Computed values

- Si40O70 model of amorphous SiOₓ with x = 1.75, one He atom, at one cell's bottleneck, in a ring of 7 Si and 7 O atoms, centred 2.07 Å from the nearest atom of the undisturbed glass, closest contact He to O 2.28 Å: rev-vdW-DF2 on r²SCAN+rVV10 geometries (remark: not checked against measurements; the glass is a bond-switching model; a structure isn't fully relaxed) diffusion activation energy ED (maximum along the most favourable pathway through the glass, measured from the most stable site) 0.51 eV
- non-crystalline WO3, one N2 molecule, at one cell's bottleneck, centred 2.89 Å from the nearest atom of the undisturbed glass, closest contact N to O 3.00 Å: r²SCAN+rVV10 (remark: not checked against measurements; a learned potential made the glass; its cells are open ones, with large voids; what the saddle joins is unconfirmed; a lower path may be missing; counted from a lower form of the glass; the top is approximate, as no saddle converged) diffusion activation energy ED (maximum along the most favourable pathway through the glass, measured from the most stable site) 0.18 eV
- non-crystalline Hf2Si2O5N2, one Ar atom, at one cell's bottleneck, in a ring of 1 Hf, 5 Si, 4 N and 2 O atoms, centred 2.06 Å from the nearest atom of the undisturbed glass, closest contact Ar to O 2.43 Å: rev-vdW-DF2 on r²SCAN+rVV10 geometries (remark: not checked against measurements; a learned potential made the glass; the energy may include a settling of the glass) diffusion activation energy ED (maximum along the most favourable pathway through the glass, measured from the most stable site) 2.65 eV
- non-crystalline Ta3N5, one He atom: r²SCAN+rVV10 (remark: not checked against measurements; a learned potential made the glass; in some cells counted from a lower form of the glass) 5-cell median of the bottleneck energy on the easiest diffusion path through the glass, relative to the most stable site 1.64 eV, E_diff incl. ZPE (top of easiest path through the glass vs. lowest site, median of 5 cells) 1.68 eV